crystal	symmetry	system	theory	remark	result	expt.
CdSiTe3	I-42d	-	r2SCAN+rVV10	-	magnetic moment 0.00 μB/atom	-
CaInN	Pmma	(001) surface	DFT-r2SCAN	-	work function 3.74 eV	-
Li2Ag8Pb5Mg5S20	I-4	(101) surface	DFT-r2SCAN	may be polar	surface energy 0.43 J/m2	-
KCaF3	Pnma	-	DFT-r2SCAN	-	calculated band gap 7.66 eV	band gap = 10.86 eV
NaCr4Ru(CO)20(C2HNF2)3(CN)F2	P1	-	r2SCAN+rVV10	-	largest atomic moment 2.25 μB; magnetisation 0.05 T	-
KNi2GaO6	P-31m	Co atom occupying a Ni lattice site	the study of a defect (r2SCAN, along one configuration coordinate)	-	room-temperature width of the acceptor's emission band 0.09 eV	-
SrTi2RuSb	P4/nmm	-	DFT-r2SCAN	-	density 6.02 g/cm³; energy above competing phases 150 meV/atom; cohesive energy 4.72 eV/atom; states at Fermi level 0.26 per eV per atom	-
WCo2Zn	Fm-3m	(211) face	DFT-r2SCAN	-	surface energy 3.02 J/m2	-
InCrNbO7	Pca21	-	DD-r2SCANH with spin-orbit coupling	-	calculated band gap 3.88 eV	-
LiZn4AuSi4F30	P-1	-	r2SCAN+rVV10	-	volume 10.9 Å³/atom	-
ZrSn2S6	P-31m	-	DD-r2SCANH with spin-orbit coupling	-	calculated band gap 1.63 eV	-
IrPt4	R-3m	-	DFT-r2SCAN	-	shear modulus 80 GPa; Young's modulus 219 GPa	-